Calculated properties

Compound & Space group & Case & Method & Remark & Result & measured \\
\hline
wurtzite AlN with Sc on 25% of the cation sites, with the dopants filling whole columns along c & - & stress-free, Al36Sc12N48 cell & DFT-r2SCAN & - & lattice constant a 3.223 angstrom; unit-cell edge c 5.011 angstrom & - \\
Sc2Pd & Fd-3m & - & DFT-r2SCAN & - & a 12.449 angstrom & a = 12.427 Å (Ti2Ni type) \\
layered hexagonal AlN alloyed with In (33.3% of the cation sublattice), flat layers imposed & - & in-plane cell vectors of the wurtzite phase's (0001) plane scaled by +3% biaxial strain, one special quasi-random Al$_{32}$In$_{16}$N$_{48}$ cell & DFT-r2SCAN & not checked against measurements & lattice constant a 3.345 angstrom; unit-cell edge c 4.676 angstrom & - \\
(Mg, Ta)-codoped AlN in the rocksalt structure (4.17% and 2.08% of cation sites, respectively) & - & σ = 0, single SQS configuration, Al$_{45}$Mg$_{2}$TaN$_{48}$ & r2SCAN+rVV10 & not checked against measurements & lattice constant a 4.058 angstrom & - \\
layered hexagonal (held flat) AlN with Sc on 20.8% of the cation sites & - & stress-free, one quasi-random Al38Sc10N48 cell & DFT (LDA) & - & lattice constant a 3.358 angstrom; unit-cell edge c 4.189 angstrom & - \\
LuPdSn & P-62m & - & DFT-r2SCAN & - & a 7.511 angstrom; unit-cell edge length c 3.830 angstrom & a = 7.513, c = 3.783 Å (Fe2P type) \\
B1-phase AlN with B occupying 16.7% of cation sites & - & σ = 0, single SQS configuration, Al$_{40}$B$_{8}$N$_{48}$ & DFT-PBEsol & not checked against measurements & lattice constant a 4.050 angstrom & - \\
polar orthorhombic (Pca21) Hf0.5Zr0.5O2 with S on 3.12% of the anion sites & - & stress-free, one quasi-random Hf16Zr16O62S2 cell & DFT-PBEsol & not checked against measurements & lattice constant a 5.271 angstrom; lattice constant b 5.071 angstrom; unit-cell edge c 5.067 angstrom & - \\